First-principles data

PBE0-D3(BJ)/SMD//B3LYP-D4 with no outer waters run on [TaO(C₃H₂O₄)(OH)₂(H₂O)]⁻ + C₃H₄O₄ = [Ta(C₃H₂O₄)(C₃H₃O₄)(OH)₃]⁻ + H₂O (aqueous), ligand, in any protonation state: malonate (remark: not checked against measurements, and ωB97M-V/SMD's mean absolute error on binding constants is 9.3 log units) finished: base-10 logarithm of the equilibrium constant at 25 °C = 5.0
LC-ωPBE-D3(BJ)/SMD//B3LYP-D4 with no outer waters run on the aqueous equilibrium [MoO(OH)3(H2O)] + C2H2O4 ⇌ [MoO(C2O4)(OH)(H2O)2] + H2O, ligand, in any protonation state: oxalate (remark: not checked against measurements, and ωB97M-V/SMD's mean absolute error on binding constants is 9.3 log units) finished: base-10 logarithm of the equilibrium constant at 25 °C = 8.7
PBE0-D3(BJ)/SMD//B3LYP-D4 with no outer waters run on [Ge(OH)₄](aq) + C₆H₆O₃ ⇌ [Ge(C₆H₅O₃)(OH)₃(H₂O)](aq), ligand, in any protonation state: maltolate (remark: not checked against measurements, and ωB97M-V/SMD's mean absolute error on binding constants is 9.3 log units) finished: base-10 logarithm of the equilibrium constant at 25 °C = -2.4
r2SCAN-D4/SMD//B3LYP-D4 with no outer waters run on binding of neutral C₅H₈O₂ to [Ru(OH)₄(H₂O)₂] in water yielding [Ru(C₅H₇O₂)(OH)₃(H₂O)] and 2 H₂O, ligand, in any protonation state: acetylacetonate (remark: not checked against measurements, and ωB97M-V/SMD's mean absolute error on binding constants is 9.3 log units) finished: base-10 logarithm of the equilibrium constant at 25 °C = 11.5
ωB97M-V/SMD//B3LYP-D4 with 12 explicit outer waters run on conversion of [WO₃(OH)]⁻ and C₉H₇NO into [WO₂(C₉H₆NO)(OH)₂]⁻ in water, ligand, in any protonation state: 8-hydroxyquinolinate (remark: not checked against measurements, and ωB97M-V/SMD's mean absolute error on binding constants is 2.5 log units) finished: base-10 logarithm of the equilibrium constant at 25 °C = 9.1, standard reaction free energy ΔG° at 25 °C = -51.8 kJ/mol
r2SCAN-D4/SMD//B3LYP-D4 with no outer waters run on ligand-exchange equilibrium [Zr(OH)₂(H₂O)₆]²⁺ + C₇H₆O₃ ⇌ [Zr(C₇H₄O₃)(H₂O)₆]²⁺ + 2 H₂O in water, ligand, in any protonation state: salicylate (remark: not checked against measurements, and ωB97M-V/SMD's mean absolute error on binding constants is 9.3 log units) finished: base-10 logarithm of the equilibrium constant at 25 °C = 3.5
r2SCAN-D4/SMD//B3LYP-D4 with no outer waters run on [TeO(H₃SiO₄)(OH)₄]⁻ + H₄SiO₄ = [TeO(H₃SiO₄)₂(OH)₃]⁻ + H₂O (aqueous), ligand, in any protonation state: silicate (remark: not checked against measurements, and ωB97M-V/SMD's mean absolute error on binding constants is 9.3 log units) finished: base-10 logarithm of the equilibrium constant at 25 °C = 0.8
r2SCAN-D4/SMD//B3LYP-D4 with no outer waters run on ligand-exchange equilibrium [Pt(NH₃)(OH)₄(H₂O)] + NH₃ ⇌ [Pt(NH₃)₂(OH)₄] + H₂O in water (remark: not checked against measurements, and ωB97M-V/SMD's mean absolute error on binding constants is 9.3 log units) finished: base-10 logarithm of the equilibrium constant at 25 °C = 12.6
DLPNO-CCSD(T)/CBS//B3LYP-D4 plus ωB97M-V/SMD solvation with no outer waters run on the aqueous equilibrium [Zr(OH)2(H2O)6]²⁺ + C2H5NO2 ⇌ [Zr(C2H4NO2)(OH)(H2O)4]²⁺ + 3 H2O, ligand, in any protonation state: acetohydroxamate (remark: not checked against measurements, and ωB97M-V/SMD's mean absolute error on binding constants is 9.3 log units) finished: base-10 logarithm of the equilibrium constant at 25 °C = 14.2
ωB97M-V/SMD//B3LYP-D4 with no outer waters run on the aqueous equilibrium [WO(OH)3(H2O)2] + H4SiO4 ⇌ [WO(H3SiO4)(OH)2(H2O)2] + H2O, ligand, in any protonation state: silicate (remark: not checked against measurements, and ωB97M-V/SMD's mean absolute error on binding constants is 9.3 log units) finished: base-10 logarithm of the equilibrium constant at 25 °C = 1.7, standard reaction free energy ΔG° at 25 °C = -9.5 kJ/mol
ωB97M-V/C-PCM//B3LYP-D4 with no outer waters run on reaction [TiO(OH)₄]²⁻ + C₂H₅NO₂ ⇌ [TiO(C₂H₃NO₂)(OH)₂]²⁻ + 2 H₂O in aqueous solution, ligand, in any protonation state: acetohydroxamate (remark: not checked against measurements, and ωB97M-V/SMD's mean absolute error on binding constants is 9.3 log units) finished: base-10 logarithm of the equilibrium constant at 25 °C = 10.6
ωB97M-V/SMD//B3LYP-D4 with 12 explicit outer waters plus a DLPNO-CCSD(T) correction found without them run on reaction [Ge(OH)₆]²⁻ + C₃H₆O₃ ⇌ [Ge(C₃H₄O₃)(OH)₄]²⁻ + 2 H₂O in aqueous solution, ligand, in any protonation state: L-lactate (remark: not checked against measurements, and ωB97M-V/SMD's mean absolute error on binding constants is 2.5 log units) finished: base-10 logarithm of the equilibrium constant at 25 °C = 12.8
r2SCAN-D4/SMD//B3LYP-D4 with no outer waters run on the aqueous equilibrium [MoO4]²⁻ + H3PO4 ⇌ [MoO3(HPO4)]²⁻ + H2O, ligand, in any protonation state: phosphate (remark: not checked against measurements, and ωB97M-V/SMD's mean absolute error on binding constants is 9.3 log units) finished: base-10 logarithm of the equilibrium constant at 25 °C = 8.6
ωB97M-V/C-PCM//B3LYP-D4 with no outer waters run on binding of H₄SiO₄ to [Ge(H₂SiO₄)(OH)₄]²⁻ in water to give [Ge(H₃SiO₄)₂(OH)₄]²⁻, ligand, in any protonation state: silicate (remark: not checked against measurements, and ωB97M-V/SMD's mean absolute error on binding constants is 9.3 log units) finished: base-10 logarithm of the equilibrium constant at 25 °C = 7.1
r2SCAN-D4/SMD//B3LYP-D4 with no outer waters run on [NbO(O₂)₂(H₂O)₂]⁻ + H₂O₂ = [Nb(O₂)₃(H₂O)₂]⁻ + H₂O (aqueous), ligand, in any protonation state: peroxide (remark: not checked against measurements, and ωB97M-V/SMD's mean absolute error on binding constants is 9.3 log units) finished: base-10 logarithm of the equilibrium constant at 25 °C = 4.7
PBE0-D3(BJ)/SMD//B3LYP-D4 with no outer waters run on ligand-exchange equilibrium [Zr(C₂H₃O₂)(OH)(H₂O)₅]²⁺ + C₂H₄O₂ ⇌ [Zr(C₂H₃O₂)₂(H₂O)₄]²⁺ + 2 H₂O in water, ligand, in any protonation state: acetate (remark: not checked against measurements, and ωB97M-V/SMD's mean absolute error on binding constants is 9.3 log units) finished: base-10 logarithm of the equilibrium constant at 25 °C = 2.3
PBE0-D3(BJ)/SMD//B3LYP-D4 with no outer waters run on ligand-exchange equilibrium [Zr(OH)₂(H₂O)₆]²⁺ + C₂H₄O₂ ⇌ [Zr(C₂H₃O₂)(OH)(H₂O)₅]²⁺ + 2 H₂O in water, ligand, in any protonation state: acetate (remark: not checked against measurements, and ωB97M-V/SMD's mean absolute error on binding constants is 9.3 log units) finished: base-10 logarithm of the equilibrium constant at 25 °C = 5.1
r2SCAN-D4/SMD//B3LYP-D4 with 12 explicit outer waters run on reaction [TiO(OH)₄]²⁻ + C₆H₆O₃ ⇌ [TiO(C₆H₅O₃)(OH)₃]²⁻ + H₂O in aqueous solution, ligand, in any protonation state: maltolate (remark: not checked against measurements, and ωB97M-V/SMD's mean absolute error on binding constants is 2.5 log units) finished: base-10 logarithm of the equilibrium constant at 25 °C = 6.7
PBE0-D3(BJ)/SMD//B3LYP-D4 with no outer waters run on binding of neutral C₂H₂O₄ to [Pt(OH)₄(H₂O)₂] in water yielding [Pt(C₂O₄)(OH)₂(H₂O)₂] and 2 H₂O, ligand, in any protonation state: oxalate (remark: not checked against measurements, and ωB97M-V/SMD's mean absolute error on binding constants is 9.3 log units) finished: base-10 logarithm of the equilibrium constant at 25 °C = 13.9
LC-ωPBE-D3(BJ)/SMD//B3LYP-D4 with no outer waters run on the aqueous equilibrium [Zr(OH)4(H2O)2] + C6H6O ⇌ [Zr(C6H5O)(OH)3(H2O)2] + H2O, ligand, in any protonation state: phenolate (remark: not checked against measurements, and ωB97M-V/SMD's mean absolute error on binding constants is 9.3 log units) finished: base-10 logarithm of the equilibrium constant at 25 °C = 2.4
ωB97M-V/SMD//B3LYP-D4 with 12 explicit outer waters plus a DLPNO-CCSD(T) correction found without them run on binding of neutral C₆H₁₅NO₃ to [Zr(OH)₄(H₂O)₂] in water yielding [Zr(C₆H₁₂NO₃)(OH)(H₂O)] and 4 H₂O, ligand, in any protonation state: triethanolamine (remark: not checked against measurements, and ωB97M-V/SMD's mean absolute error on binding constants is 2.5 log units) finished: base-10 logarithm of the equilibrium constant at 25 °C = 6.5
PBE0-D3(BJ)/SMD//B3LYP-D4 with 12 explicit outer waters run on the aqueous equilibrium [B(OH)4]⁻ + C6H8O7 ⇌ [B(C6H5O7)(OH)]⁻ + 3 H2O, ligand, in any protonation state: citrate (remark: not checked against measurements, and ωB97M-V/SMD's mean absolute error on binding constants is 2.5 log units) finished: base-10 logarithm of the equilibrium constant at 25 °C = 8.1